Relaxed structures from a DFT study of an O vacancy near the interface of orthorhombic HfO2(100) on amorphous Al2O3

They can include metastable forms and reference structures, such as a clean host or a free molecule. Learned potentials proposed many of the starting structures, and made any amorphous part.

A periodic cell (Al54Hf50O180), relaxed in HSE06:
284
Lattice="11.2608 0 0 0.0512 11.2991 0 0 0 24.4026" pbc="T T T"
O 7.096 3.951 0.027
O 6.196 1.583 0.094
O 3.695 8.155 0.069
O 7.429 8.718 0.143
O 4.514 10.72 0.06
O 1.389 3.412 0.157
O 4.682 4.475 0.235
O 8.599 6.111 0.168
O 10.022 10.063 0.373
O 8.972 2.194 0.507
O 11.094 6.479 0.522
O 1.845 10.97 0.49
Hf 6.414 11.041 0.928
Hf 1.903 1.665 1.109
Hf 8.83 4.246 1.135
Hf 4.14 6.37 1.051
Hf 11.059 8.344 1.22
Hf 1.07 5.077 1.407
Hf 3.256 9.685 1.425
Hf 5.526 3.021 1.455
Hf 7.524 7.201 1.497
Hf 9.842 0.633 1.552
O 3.767 1.802 1.804
O 1.557 8.553 2.049
O 8.15 10.918 1.98
O 10.602 4.048 2.079
O 5.908 6.168 2.233
O 9.426 7.909 2.405
O 5.09 10.175 2.436
O 0.44 1.149 2.477
O 7.298 3.406 2.545
O 2.804 5.632 2.512
O 6.046 1.206 2.685
O 3.864 7.965 2.704
O 1.633 3.392 2.76
O 8.341 5.651 2.78
O 10.565 10.226 2.829
O 0.404 6.372 3.116
O 7.099 8.517 3.118
O 2.664 10.873 3.113
O 9.383 1.762 3.225
O 4.884 3.929 3.218
Hf 4.336 0.626 3.695
Hf 8.792 9.623 3.686
Hf 11.119 2.887 3.76
Hf 6.581 5.106 3.842
Hf 2.125 7.399 3.764
Hf 7.534 1.826 4.066
Hf 3.07 4.068 4.099
Hf 9.856 6.338 4.065
Hf 5.321 8.611 4.074
Hf 0.826 10.852 4.087
O 3.175 2.003 4.616
O 0.959 8.816 4.641
O 7.708 11.062 4.63
O 9.977 4.312 4.667
O 5.439 6.576 4.699
O 0.165 1.289 5.109
O 2.416 5.815 5.111
O 9.192 8.08 5.071
O 4.687 10.357 5.093
O 6.918 3.528 5.17
O 5.786 1.292 5.346
O 1.313 3.538 5.38
O 8.068 5.807 5.358
O 3.552 8.09 5.351
O 10.339 10.333 5.399
O 8.802 2.024 5.826
O 4.321 4.28 5.84
O 11.077 6.55 5.814
O 6.59 8.822 5.808
O 2.088 11.049 5.828
Hf 1.947 1.782 6.378
Hf 8.712 4.068 6.39
Hf 4.213 6.337 6.384
Hf 10.967 8.598 6.372
Hf 6.488 10.856 6.366
Hf 9.942 0.61 6.706
Hf 5.475 2.856 6.73
Hf 0.962 5.121 6.711
Hf 7.735 7.388 6.701
Hf 3.253 9.652 6.724
O 3.767 1.697 7.289
O 10.536 3.962 7.295
O 6.054 6.229 7.251
O 1.53 8.542 7.285
O 8.286 10.771 7.3
O 0.468 1.113 7.712
O 7.245 3.4 7.748
O 2.733 5.644 7.694
O 9.503 7.924 7.742
O 5.045 10.165 7.773
O 6.128 1.138 8.007
O 1.613 3.371 8.023
O 8.422 5.643 7.962
O 3.893 7.915 7.969
O 10.62 10.156 7.996
O 0.394 6.256 8.447
O 9.38 1.747 8.476
O 4.898 3.956 8.48
O 7.162 8.473 8.452
O 2.698 10.751 8.49
Hf 4.378 0.568 9.02
Hf 11.072 2.844 9.018
Hf 6.606 5.127 8.988
Hf 2.122 7.351 8.979
Hf 8.831 9.669 9.046
Hf 3.095 3.988 9.347
Hf 9.85 6.357 9.334
Hf 0.833 10.763 9.281
Hf 7.578 1.83 9.403
Hf 5.373 8.534 9.383
O 5.353 6.495 9.816
O 3.188 1.948 9.917
O 0.939 8.757 9.906
O 10.031 4.331 9.983
O 7.693 11.106 9.96
O 2.442 5.717 10.22
O 0.198 1.19 10.276
O 6.983 3.57 10.337
O 9.264 8.086 10.392
O 8.031 5.852 10.516
O 4.728 10.298 10.481
O 3.513 8.03 10.629
O 10.274 10.383 10.597
O 5.718 1.328 10.683
O 1.306 3.462 10.691
O 6.733 8.848 11.002
O 8.846 2.016 11.153
O 4.335 4.224 11.209
O 11.067 6.582 11.173
O 2.097 10.88 11.174
Hf 1.87 1.556 11.491
Hf 8.591 4.136 11.626
Hf 4.082 6.257 11.599
Hf 11.014 8.707 11.622
Hf 6.49 10.811 11.675
Hf 0.795 5.026 11.878
Hf 7.841 7.38 11.938
Hf 9.969 0.604 12.145
Hf 3.376 9.507 12.088
Hf 5.319 2.727 12.185
O 5.881 6.783 12.328
O 10.402 4.087 12.637
O 3.399 1.959 12.725
O 2.357 5.893 12.709
O 8.392 10.629 12.675
O 1.49 8.496 12.761
O 0.396 1.623 12.899
O 7.087 3.378 12.943
O 8.301 5.678 13.071
O 9.641 8.053 13.095
O 11.06 10.303 13.081
O 6.097 0.922 13.178
O 5.189 9.777 13.156
O 3.801 7.682 13.391
O 7.36 8.21 13.815
O 9.393 1.936 13.893
Al 10.926 2.95 13.924
O 1.361 3.851 13.879
Al 5.604 7.755 13.867
O 2.85 10.403 13.872
Al 2.1 7.132 14.017
O 4.404 3.766 14.109
Al 8.639 9.471 14.052
Al 2.88 2.873 14.155
Al 1.183 9.877 14.168
Al 7.89 2.707 14.34
O 0.314 6.338 14.43
Al 7.659 5.714 14.713
Al 10.141 7.326 14.703
Al 6.368 0.332 14.804
O 5.909 6.052 14.779
Al 4.19 9.915 14.978
Al 4.459 5.135 15.175
O 7.746 10.512 15.239
O 2.748 5.787 15.33
O 1.576 8.391 15.263
O 8.062 4.118 15.398
Al 0.966 4.936 15.376
O 9.996 9.018 15.366
O 6.962 1.806 15.481
O 2.331 2.095 15.53
O 5.234 8.487 15.459
O 10.767 3.84 15.566
O 0.763 10.941 15.61
O 8.895 6.569 15.707
O 5.038 11.289 15.774
Al 1.653 0.896 16.492
O 3.212 9.919 16.5
Al 9.337 3.969 16.638
Al 10.962 9.929 16.561
O 4.425 4.858 16.927
Al 2.196 8.613 16.924
Al 8.161 10.266 16.937
Al 6.091 8.107 16.96
Al 7.289 1.979 17.176
O 1.152 5.219 17.198
O 9.037 2.314 17.266
O 7.825 8.589 17.294
Al 2.907 5.643 17.445
O 6.623 6.429 17.406
O 9.763 10.858 17.424
Al 4.325 10.968 17.46
Al 8.526 6.853 17.633
O 0.465 1.38 17.733
O 3.084 7.36 17.735
O 7.249 0.29 17.752
O 2.79 0.66 17.841
O 0.706 9.142 17.786
O 6.408 3.199 17.913
Al 5.91 4.839 17.892
O 5.337 9.395 17.873
O 8.954 5.06 17.969
Al 10.066 1.19 18.197
O 10.279 7.138 18.241
Al 0.21 5.842 18.575
O 5.016 0.232 19.025
Al 1.632 1.091 19.157
O 3.091 5.338 19.266
Al 11.293 8.321 19.289
Al 6.868 0.089 19.476
O 1.207 6.991 19.468
Al 4.963 9.242 19.554
O 1.656 2.846 19.728
O 5.814 4.942 19.654
O 7.941 6.785 19.722
Al 3.048 7.233 19.728
O 10.137 2.106 19.757
O 10.798 4.733 19.765
O 4.969 7.498 19.829
O 3.187 9.188 19.772
Al 8.992 5.134 19.947
O 8.719 0.17 20.015
O 0.519 11.15 19.951
O 9.773 8.874 20.136
Al 3.03 3.886 20.221
O 4.415 2.825 20.296
O 8.072 3.694 20.299
Al 6.26 6.461 20.322
Al 4.416 1.076 20.44
O 6.755 1.623 20.353
Al 0.067 3.197 20.394
Al 6.23 3.375 20.433
O 6.379 9.956 20.373
O 2.732 0.557 20.513
Al 8.546 1.971 20.625
Al 10.207 10.559 20.647
Al 2.059 10.2 20.734
O 0.811 8.929 20.962
Al 8.851 7.672 21.148
O 9.273 5.974 21.571
O 3.085 7.17 21.767
O 2.505 4.31 21.913
O 4.972 0.303 21.961
O 0.205 2.765 22.103
O 6.319 6.268 22.062
O 7.656 8.669 22.05
Al 6.238 10.214 22.127
O 6.175 3.522 22.252
O 8.691 2.072 22.395
O 0.481 6.363 22.435
Al 0.275 8.112 22.404
O 2.845 10.018 22.382
O 10.243 10.56 22.396
Al 2.151 5.931 22.625
Al 3.821 8.535 22.722
Al 1.782 3 22.89
O 9.81 7.991 22.874
Al 3.608 0.141 23.099
Al 6.472 7.797 23.107
Al 7.224 2.492 23.344
Al 10.025 6.001 23.289
O 2.719 1.618 23.377
Al 10.141 2.482 23.409
Al 6.019 4.973 23.383
Al 8.791 9.57 23.391
O 7.387 10.844 23.359
O 10.011 4.232 23.777
O 0.792 8.94 23.831
Al 0.237 10.668 23.793
O 11.117 1.116 24.217
O 5.919 6.652 24.332
O 2.431 5.843 24.355

A periodic cell (Al108Hf100O361, charge +2), relaxed in HSE06:
569
Lattice="11.312 11.2991 0 -11.2096 11.2991 0 0 0 24.4026" pbc="T T T"
O 7.889 8.604 0.004
O 1.419 3.416 0.135
O 5.864 7.287 0.149
O -7.689 8.129 0.097
O 3.508 8.232 0.105
O -6.786 10.671 0.081
O 4.557 10.713 0.081
O 6.28 12.918 0.077
O 7.117 15.333 0.129
O -2.668 6.135 0.189
O -3.882 8.774 0.168
O -5.038 12.723 0.171
O 1.365 14.704 0.158
O -6.51 15.756 0.223
O 4.684 15.795 0.209
O -1.11 9.931 0.347
O 10.132 10.125 0.393
O 1.903 10.922 0.405
O -2.286 13.401 0.44
O -0.147 6.435 0.492
O -9.444 10.95 0.528
O 8.954 13.51 0.476
O -0.335 17.738 0.492
Hf -4.847 10.887 0.945
Hf 4.213 6.425 0.979
Hf 6.379 11.143 1.017
Hf -9.301 12.969 1.122
Hf 1.937 12.975 1.105
Hf -2.462 15.525 1.061
Hf 4.13 17.659 1.054
Hf -2.42 4.276 1.193
Hf -0.181 19.616 1.209
Hf -0.208 8.238 1.288
Hf 1.125 5.073 1.395
Hf 1.033 16.363 1.411
Hf -3.788 7.2 1.508
Hf -8.025 9.68 1.463
Hf 3.307 9.722 1.504
Hf -1.355 11.875 1.545
Hf -5.657 14.231 1.493
Hf 5.559 14.365 1.463
Hf -3.703 18.607 1.547
Hf 9.914 11.958 1.57
O -7.442 13.07 1.826
O 3.809 13.116 1.787
O -3.086 10.854 1.949
O 8.157 10.918 1.939
O -0.691 15.276 2.017
O 1.566 19.832 2.038
O -0.631 4.06 2.078
O 1.555 8.612 2.052
O -5.392 6.148 2.232
O 5.932 6.068 2.163
O -1.84 7.899 2.422
O 0.458 1.172 2.502
O 2.834 5.669 2.487
O -6.179 10.145 2.461
O 5.113 10.236 2.494
O 0.489 12.415 2.454
O -3.884 14.69 2.537
O 2.808 16.919 2.502
O -1.774 19.254 2.457
O 7.344 14.719 2.573
O 1.656 3.41 2.747
O -7.429 7.954 2.716
O 3.899 7.998 2.698
O -5.158 12.481 2.736
O 6.093 12.54 2.67
O 1.63 14.697 2.743
O -2.854 16.985 2.668
O -2.943 5.673 2.79
O -0.717 10.223 2.849
O -0.672 21.596 2.857
O 0.393 6.452 3.054
O -4.175 8.507 3.118
O 7.076 8.556 3.107
O -8.604 10.858 3.136
O 2.664 10.915 3.126
O 0.412 17.661 3.067
O -1.837 13.011 3.196
O 9.434 13.1 3.213
O -6.31 15.19 3.221
O 4.91 15.228 3.218
Hf 2.146 7.412 3.748
Hf -2.477 9.619 3.71
Hf 8.81 9.656 3.73
Hf -6.878 11.923 3.729
Hf 4.387 11.963 3.736
Hf -0.138 14.17 3.743
Hf -0.121 2.903 3.773
Hf -4.626 16.401 3.814
Hf 2.146 18.695 3.768
Hf -4.697 5.115 3.862
Hf 3.09 4.081 4.097
Hf -1.406 6.344 4.083
Hf -5.958 8.606 4.095
Hf 5.314 8.636 4.123
Hf 0.818 10.845 4.1
Hf -10.438 10.867 4.11
Hf -3.67 13.116 4.088
Hf 7.594 13.158 4.089
Hf 3.084 15.376 4.1
Hf -1.382 17.652 4.064
O 0.971 8.814 4.648
O -3.552 11.06 4.636
O 7.689 11.089 4.618
O -8.038 13.31 4.622
O 3.2 13.323 4.612
O -1.263 15.614 4.626
O 0.982 20.118 4.63
O -1.284 4.322 4.659
O -5.836 6.581 4.703
O 5.44 6.578 4.663
O 0.152 1.303 5.123
O 2.416 5.829 5.092
O -2.071 8.077 5.08
O -6.583 10.355 5.111
O 4.671 10.384 5.119
O 0.204 12.588 5.095
O 2.442 17.119 5.103
O -2.041 19.393 5.085
O -4.296 14.831 5.162
O 6.957 14.844 5.185
O 5.825 12.613 5.338
O -3.149 17.119 5.318
O 1.32 3.55 5.37
O -3.193 5.812 5.36
O -7.729 8.091 5.352
O 3.563 8.101 5.352
O -0.92 10.326 5.412
O 10.32 10.338 5.407
O -5.421 12.586 5.368
O 1.339 14.844 5.37
O -0.176 6.55 5.801
O -4.673 8.823 5.804
O 6.588 8.839 5.81
O -9.182 11.056 5.838
O 2.078 11.056 5.834
O -2.398 13.329 5.817
O 8.846 13.333 5.825
O -6.889 15.587 5.837
O 4.352 15.587 5.829
O -0.146 17.852 5.788
Hf -2.551 4.079 6.406
Hf 4.215 6.341 6.383
Hf -0.288 8.597 6.386
Hf -4.777 10.854 6.387
Hf 6.478 10.881 6.385
Hf -9.263 13.094 6.393
Hf 1.981 13.092 6.383
Hf -2.509 15.375 6.382
Hf 4.252 17.639 6.394
Hf -0.252 19.9 6.384
Hf 0.968 5.127 6.718
Hf -3.529 7.391 6.713
Hf -8.015 9.656 6.737
Hf 3.245 9.665 6.745
Hf -1.271 11.907 6.715
Hf 9.991 11.921 6.723
Hf -5.737 14.159 6.738
Hf 5.509 14.173 6.742
Hf 0.997 16.423 6.712
Hf -3.478 18.693 6.71
O -5.213 6.229 7.247
O 6.052 6.23 7.238
O -0.721 3.968 7.289
O 1.533 8.547 7.293
O -2.975 10.771 7.304
O 8.28 10.782 7.299
O -7.444 13.001 7.293
O 3.808 13.003 7.285
O -0.688 15.262 7.281
O 1.572 19.843 7.28
O 0.469 1.12 7.721
O 2.74 5.654 7.688
O -1.754 7.922 7.744
O 0.511 12.414 7.708
O -3.963 14.703 7.742
O 7.292 14.706 7.75
O 2.771 16.946 7.688
O -1.71 19.227 7.744
O -6.218 10.164 7.781
O 5.046 10.174 7.783
O -2.793 16.951 7.947
O 1.616 3.382 8.023
O -2.84 5.648 7.962
O -7.375 7.916 7.967
O 3.896 7.922 7.975
O -0.642 10.156 8.004
O -5.086 12.44 8.018
O 6.171 12.448 8.002
O 1.651 14.676 8.018
O -0.595 21.465 7.996
O 0.4 6.262 8.443
O 7.159 8.475 8.449
O 0.433 17.562 8.436
O -4.098 8.476 8.45
O -8.565 10.752 8.493
O 2.698 10.755 8.499
O -1.836 13.043 8.474
O 9.43 13.057 8.473
O -6.312 15.261 8.48
O 4.939 15.265 8.477
Hf -0.185 2.85 9.025
Hf -4.655 5.131 8.993
Hf 2.131 7.353 8.991
Hf -6.834 11.868 9.033
Hf 4.428 11.871 9.031
Hf -0.147 14.143 9.019
Hf -4.602 16.428 8.992
Hf 2.165 18.651 8.98
Hf -2.429 9.668 9.058
Hf 8.827 9.672 9.054
Hf -1.405 6.357 9.34
Hf -10.431 10.768 9.291
Hf 0.832 10.759 9.292
Hf -1.366 17.656 9.343
Hf 3.1 3.99 9.359
Hf -5.889 8.535 9.388
Hf 5.374 8.54 9.4
Hf -3.631 13.126 9.415
Hf 7.627 13.134 9.409
Hf 3.135 15.287 9.35
O -5.91 6.497 9.813
O 5.358 6.498 9.819
O 0.947 8.756 9.913
O 3.233 13.249 9.915
O -8.022 13.252 9.919
O 0.985 20.059 9.902
O -1.234 4.332 9.974
O -3.568 11.104 9.963
O 7.688 11.11 9.957
O -1.187 15.63 9.975
O 2.446 5.721 10.229
O 2.485 17.017 10.216
O 0.195 1.198 10.284
O 0.25 12.49 10.271
O -4.232 14.869 10.339
O 7.029 14.873 10.336
O -1.991 8.085 10.395
O -1.95 19.388 10.396
O -3.227 5.852 10.513
O -6.534 10.298 10.482
O 4.728 10.306 10.494
O -3.182 17.152 10.516
O -7.75 8.028 10.621
O -0.978 10.379 10.602
O 10.273 10.386 10.594
O 1.309 3.468 10.695
O 3.525 8.034 10.651
O -5.492 12.623 10.696
O 5.77 12.631 10.683
O 1.35 14.762 10.688
O -4.529 8.846 10.999
O 6.732 8.852 11.007
O 8.895 13.317 11.148
O -0.181 6.581 11.171
O -9.165 10.887 11.169
O 2.099 10.878 11.191
O -2.364 13.311 11.154
O -6.869 15.527 11.211
O 4.378 15.523 11.203
O -0.148 17.878 11.169
Hf -9.339 12.86 11.5
Hf 1.916 12.854 11.493
Hf -2.666 4.136 11.625
Hf 4.097 6.26 11.615
Hf -0.237 8.704 11.632
Hf -2.622 15.437 11.634
Hf 4.13 17.556 11.596
Hf -0.201 20.005 11.623
Hf -4.77 10.809 11.689
Hf 6.494 10.816 11.686
Hf 0.813 5.034 11.889
Hf -3.42 7.378 11.934
Hf 0.842 16.321 11.882
Hf -3.37 18.68 11.952
Hf -7.886 9.506 12.077
Hf 3.393 9.515 12.115
Hf 10.022 11.907 12.146
Hf -1.248 11.894 12.151
Hf -5.881 14.033 12.19
Hf 5.368 14.033 12.184
O -5.379 6.773 12.324
O 5.885 6.787 12.348
O -0.85 4.093 12.627
O -0.813 15.376 12.634
O 2.378 5.899 12.727
O -2.864 10.608 12.656
O 8.397 10.632 12.671
O -7.801 13.272 12.722
O 3.453 13.252 12.718
O 2.407 17.193 12.704
O 1.543 19.797 12.749
O 1.504 8.498 12.777
O 0.397 1.625 12.906
O 0.441 12.909 12.9
O -4.117 14.681 12.948
O 7.135 14.686 12.934
O -2.953 5.676 13.067
O -1.615 8.036 13.091
O -6.072 9.778 13.147
O -0.204 10.291 13.094
O -2.909 16.978 13.075
O -1.562 19.353 13.106
O -0.15 21.605 13.075
O 5.203 9.802 13.184
O -5.081 12.228 13.196
O 6.161 12.235 13.186
O -7.46 7.684 13.382
O 3.819 7.698 13.434
O -3.897 8.199 13.814
O 7.364 8.223 13.816
O -1.872 1.944 13.885
Al -0.337 2.959 13.918
O 1.368 3.855 13.881
Al -5.656 7.741 13.861
Al 5.622 7.737 13.917
O -8.404 10.408 13.857
O 2.866 10.398 13.907
O -1.83 13.219 13.897
Al -0.288 14.235 13.917
O 1.416 15.148 13.856
Al 2.122 7.13 14.039
Al -2.612 9.459 14.038
Al 8.647 9.475 14.049
Al 2.15 18.428 14.008
Al 2.9 2.896 14.15
Al 2.934 14.175 14.142
O -6.782 15.076 14.12
O 4.462 15.06 14.101
Al 1.242 21.18 14.149
Al 1.196 9.862 14.168
Al 7.923 13.989 14.326
O 0.333 6.336 14.443
Al -3.334 13.992 14.351
O 0.366 17.626 14.435
Al -3.612 5.7 14.698
Al -1.122 7.299 14.698
Al -3.535 17.001 14.729
Al -1.063 18.626 14.723
O -5.355 6.047 14.778
O 5.925 6.046 14.795
Al -4.831 11.65 14.829
Al 6.412 11.617 14.81
Al -7.057 9.907 14.952
Al 4.207 9.899 15.014
Al 4.495 5.117 15.227
O -3.497 10.522 15.21
O 7.765 10.524 15.238
Al 4.518 16.418 15.182
O 1.613 19.69 15.244
O 1.598 8.383 15.282
O 2.812 17.077 15.333
O -3.229 4.104 15.389
Al 0.983 4.928 15.387
O 2.773 5.77 15.369
O -6.025 8.475 15.447
O -1.269 8.989 15.364
O -3.125 15.403 15.397
Al 1.025 16.218 15.37
O -1.215 20.333 15.375
O 5.277 8.496 15.516
O -4.294 13.144 15.523
O 7 13.1 15.483
O -8.829 13.416 15.531
O 2.382 13.405 15.519
O -0.499 3.856 15.556
O 0.78 10.918 15.611
O -10.476 10.957 15.587
O -0.42 15.101 15.556
O -2.364 6.528 15.708
O -2.319 17.877 15.711
O -6.212 11.264 15.775
O 5.062 11.264 15.823
O -8.047 9.901 16.47
Al -0.288 9.897 16.543
Al -9.507 12.195 16.459
Al 1.701 12.197 16.464
Al -0.218 21.242 16.538
Al -1.938 3.99 16.605
O 3.264 9.868 16.557
Al -1.844 15.215 16.622
Al -5.185 8.071 16.95
Al 2.213 8.587 16.944
Al -3.091 10.241 16.897
Al 8.221 10.261 16.92
O 4.486 16.124 16.937
Al 2.251 19.898 16.895
O 4.458 4.857 16.989
Al 6.118 8.135 17.031
O -2.212 2.332 17.23
O 1.163 5.188 17.215
Al -3.953 13.304 17.227
Al 7.354 13.274 17.164
O 1.217 16.489 17.193
O -3.449 8.565 17.271
O 7.85 8.608 17.325
O -2.193 13.579 17.275
O -4.658 6.393 17.414
O -1.492 10.819 17.401
Al -6.926 10.917 17.447
O 9.81 10.892 17.412
Al 2.966 16.928 17.436
O -4.588 17.743 17.414
Al 2.919 5.629 17.467
Al 4.335 10.954 17.513
Al -2.762 6.825 17.617
O 0.524 1.435 17.688
O -3.971 11.565 17.699
O 0.498 12.683 17.691
Al -2.685 18.12 17.667
O 3.121 18.65 17.73
O 3.09 7.345 17.788
O 0.702 9.101 17.778
O 7.363 11.588 17.759
O -8.387 11.941 17.82
O 2.829 11.945 17.82
O 0.777 20.451 17.762
O -5.951 9.335 17.874
Al 5.965 16.083 17.922
O -2.189 16.309 17.936
O -2.371 5.024 17.974
O 6.444 14.422 17.983
Al -5.297 16.211 18.03
Al -1.132 1.237 18.109
O 5.393 9.394 18.051
O -4.783 14.536 18.062
O -1 7.083 18.215
Al -1.155 12.442 18.187
O -0.902 18.427 18.172
Al 0.254 17.121 18.55
Al 0.191 5.788 18.575
O -6.191 11.438 19.03
O 5.111 11.679 19.002
Al -9.536 12.405 19.12
Al 1.645 12.407 19.099
Al 0.01 8.264 19.238
Al 0.063 19.611 19.217
O 3.107 5.334 19.299
O 3.149 16.645 19.268
Al -4.307 11.308 19.409
Al 6.887 11.329 19.423
O 1.174 6.937 19.48
O 1.237 18.286 19.464
Al -6.302 9.231 19.567
O -3.187 17.972 19.591
O -1.109 2.031 19.739
O 1.665 2.851 19.713
O -0.515 4.672 19.747
O -3.368 6.754 19.714
Al 4.985 9.149 19.736
O -1.039 13.37 19.738
O 1.716 14.154 19.708
O 5.893 16.196 19.694
Al 3.07 18.539 19.709
Al 3.029 7.22 19.767
O -6.336 7.476 19.847
O -8.083 9.187 19.811
O 3.195 9.183 19.79
O -0.397 16.026 19.769
O -5.307 16.299 19.808
Al -2.33 5.049 19.922
O 0.5 11.122 19.887
O -10.71 11.178 19.899
O -2.436 11.403 19.946
Al -2.219 16.375 19.893
O -1.476 20.193 20.022
O 4.934 7.436 20.059
O 8.73 11.396 20.111
Al 3.065 3.855 20.198
O -1.49 8.785 20.15
O -4.399 12.84 20.239
O -6.76 14.098 20.211
Al 3.069 15.206 20.228
O -3.217 3.543 20.252
Al -5.047 6.444 20.331
O -4.812 9.893 20.327
Al -4.919 14.598 20.324
O -3.091 14.925 20.316
Al 0.068 3.155 20.375
O 2.727 11.867 20.439
Al -6.758 12.353 20.413
Al 4.363 12.415 20.412
O 4.476 14.157 20.358
Al 0.121 14.485 20.38
O -8.455 11.877 20.497
Al 6.282 14.642 20.537
O 6.291 10.077 20.576
Al 2.02 10.22 20.647
Al -1.033 10.491 20.617
Al 10.267 10.532 20.625
Al -2.629 13.2 20.592
Al 6.322 6.515 20.67
Al -9.232 10.238 20.7
O 6.796 12.698 20.694
Al 8.649 13.172 20.664
O 0.791 8.916 20.901
O 0.791 20.275 20.905
Al -2.389 18.928 20.983
Al -2.475 7.606 21.111
O -1.976 17.232 21.541
O -2.067 5.907 21.559
O 7.213 7.872 21.67
O 2.825 7.225 21.833
O 3.005 18.48 21.786
O 2.56 4.249 21.91
Al 6.477 11.21 21.937
O -6.219 11.562 21.93
O 2.508 15.63 21.916
O 4.847 11.802 22.032
O 0.228 2.759 22.095
O -4.953 6.259 22.077
O -3.564 8.651 22.076
Al -4.945 10.243 22.059
O 0.26 14.05 22.093
Al 0.162 7.991 22.243
O -5.019 14.355 22.206
O 2.727 10.134 22.34
O -2.437 13.218 22.349
O 6.334 14.832 22.329
Al 0.218 19.437 22.322
O 0.393 6.239 22.383
O -8.554 10.087 22.406
O -0.974 10.468 22.377
O 10.353 10.666 22.391
O 8.805 13.37 22.412
O -5.088 17.148 22.371
O 0.417 17.683 22.429
O -6.026 8.884 22.525
Al 2.074 5.825 22.601
Al 2.091 17.233 22.63
O -1.548 19.484 22.588
Al -7.731 8.54 22.778
Al 1.811 2.948 22.877
O -1.462 7.915 22.897
Al 1.813 14.314 22.9
Al 2.68 8.527 23.038
Al -4.767 7.773 23.109
Al -7.561 11.422 23.089
Al 3.577 11.435 23.206
Al -1.242 17.192 23.206
Al -1.283 5.961 23.279
Al 7.068 7.176 23.282
O 7.493 10.839 23.283
O -3.805 10.877 23.305
Al -5.35 15.704 23.261
Al -1.069 2.489 23.415
Al -2.43 9.537 23.365
Al 8.949 9.702 23.44
O -8.459 12.888 23.401
O 2.734 12.948 23.429
Al -3.877 13.444 23.404
Al -1.053 13.711 23.379
Al 6.058 16.291 23.411
Al 7.448 13.882 23.495
O 0.95 8.791 23.621
Al 0.304 10.602 23.747
O -1.268 15.47 23.741
O -1.297 4.217 23.79
O 0.778 20.172 23.787
Al 0.39 21.985 23.8
O -0.088 12.343 24.203
O -0.112 1.165 24.265
O 2.447 5.852 24.312
O -2.888 17.389 24.284
O -5.37 6.688 24.352
O -4.158 15.021 24.394
O 2.364 17.142 24.365
